Computed values

| Compound | Space group | Theory | Remark | Maximum zone-center phonon frequency (no LO-TO splitting) [1/cm] |
|---|---|---|---|---|
| CaWSe4 | P2/c | PET-MAD-S 1.6 (machine-learned potential) | without LO-TO splitting | 286 |